Computed values

Pb3CdS3Se [R3m]; HSE; calculated lowest direct band-gap energy E_dir: 1.146 eV
RuW4MoTa6 [Imm2]; HSE; calculated energy band gap: 0.0 eV
NiPtIr4 [Pm]; MACE-MPA-0 (machine-learned potential); lowest q = 0 optical phonon frequency ν_opt (minus sign if imaginary): 68.63 cm⁻¹
ordered Ga0.25Al0.75P0.5Sb0.5 [Cm]; HSE; average volume per atom: 25 Å³ per atom
ordered Mo0.75W0.25S3 [Cm]; r²SCAN+rVV10; formation energy from the elements: -0.4 eV per atom
In2Ni2Sr [C2/m]; TASK; calculated energy band gap: 0.0 eV
ZnCoBa2O2S2 [P3m1], +2.4% biaxial strain in the (0001) plane; GGA-PBEsol; calculated energy band gap: 0.3 eV
RhK2CsO2 [I4/mmm]; HSE; largest local magnetic moment (spin contribution): 1.464 μB
Mg3Zn2STe4 [R3m]; HISS; average volume per atom: 29 Å³ per atom
C6H4S4 [P-1], at 0.5 GPa; rVV10 (remark: doubtful); electron effective mass: 2.86 m_0
PbSn2Si5 [Cmm2]; LDA; average volume per atom: 24 Å³ per atom
NaLiTlPO4 [I-4]; r²SCAN; formation energy from the elements: -2.2 eV per atom